Computed values

We ran r2SCAN+rVV10 on Sb(0001) on TiO2(100) (rutile structure) and found that its interface spacing is 2.89 Å. When Cu(001) on top of Sb2O3(100) is calculated with r2SCAN+rVV10 (remark: this method failed a lab check: a work of adhesion's change between two substrates), the work of separation is 0.540 J m⁻², the work of adhesion (capped at twice the metal surface energy) is 0.536 J m⁻² and the contact angle is 137 degrees.